DFT-r2SCAN gives Al0.67Sc0.33N (wurtzite), Ca content 2.08% and Si content 2.08% of cation sites (fully relaxed Al30Sc16SiCaN48 supercell, one special quasi-random structure) a longitudinal sound speed along c at open circuit of 8.80 km/s.